At the r2SCAN+rVV10 level, antipolar orthorhombic Pbca ZrO₂ (+3% biaxial strain relative to the polar phase's (111) plane, lowest-energy orientation for this phase) shows an effective coordination number (ECN) of Zr of 6.8, a mean bond length around Zr of 2.169 Å, an effective coordination number (ECN) of O of 3.4 and a mean bond length around O of 2.169 Å.